DFT (PBEsol) gives the anti-CdI2-type CTa2 (10-10) surface (8.0-Å-thick slab) a workfunction of 3.77 eV.
DFT (PBEsol) gives Y2ScInF12 (yttrium scandium indium fluoride) [I-42m] (remark: doubtful) a m_h* (harmonic average over directions) of 3.807 mₑ.
DFT (PBEsol) predicts that a neutral Pb-on-Te antisite in PbCdSeTe [R3m] (28-atom cell, from the pure elements) (remark: doubtful: it includes the strain energy of another functional's geometry) has an energy of formation of 1.90 eV.
DFT-LDA predicts that the (10-10) facet of VMoN2 (vanadium molybdenum nitride) [P-3m1] (4.8-Å-thick slab) (remark: doubtful: it includes the strain energy of another functional's geometry) has a γ_surf of 2.50 J m⁻².
DFT (PBE) predicts that the (100) surface of Cu2Zn [C2/m] (7.9 Å film) has a mean NN distance of 2.522 Å, a film thickness measured between the outermost atomic centers of 6.420 Å and a minimum interatomic distance of 2.499 Å.
DFT (PBE) predicts that the (010) surface of Ti5C2N3 [Immm] (4.3 Å film) has a mean NN distance of 2.069 Å, a film thickness measured between the outermost atomic centers of 2.280 Å and a minimum interatomic distance of 1.999 Å.
DFT (PBE) predicts that a neutral Si vacancy (next to 4 Ge, 2 Si, 4 Ti and 2 W) in GeSi3Ti3W [Pm] (supercell of 32 atoms) has an electronic density of states near the Fermi level (within about 0.4 eV) of 0.714 states/eV per atom.
PET-MAD-S 1.6 (machine-learned potential) predicts that the (010) facet of TaVF (tantalum vanadium fluoride) [Cm] (4.6-Å-thick slab) has a γ_surf of 1.76 J m⁻².
GW (G0W0@PBEsol) predicts that Sc3AlN4 (scandium aluminum nitride) [P-43m] has a calculated E_g of 3.64 eV.
PBE+D3(BJ) predicts that a (0001) film of Si3N4 (about 7 Å thick, with As for the outermost N) has an electron affinity of 4.14 eV.
DFT (r2SCAN) gives Pt3SSe5 [P3m1] an electronic density of states near the Fermi level (within about 0.4 eV) of 0.194 states/eV per atom.
DFT (PBEsol) gives In-site Pb in a sheet of GaInSSe (substitution level 1/9) (remark: doubtful: the moment doesn't fit the electron count, so bands are partly filled on this k-mesh) a total magnetic moment per cell of 0.500 Bohr magnetons and a largest local magnetic moment (spin contribution) of 0.072 Bohr magnetons.
DFT (PBE) gives the AsGaInN (11-20) surface [P3m1] (5.6-Å-thick slab) a mean NN distance of 2.170 Å, a film thickness measured between the outermost atomic centers of 4.789 Å and a minimum interatomic distance of 1.914 Å.
DFT (r2SCAN) gives the CN2Ta3 (010) surface [Imm2] (9.0-Å-thick slab) a workfunction of 4.71 eV.
PBEsol+U gives Ni-site Ag in half-Heusler NiSbSc (12.5% Ag doping) a calculated ε(lowest unoccupied) − ε(highest occupied) of 0.000 eV.
PBE+D3(BJ) gives the C2GeSi3 (100) surface [I-4m2] (4.9-Å-thick slab) a workfunction of 5.05 eV.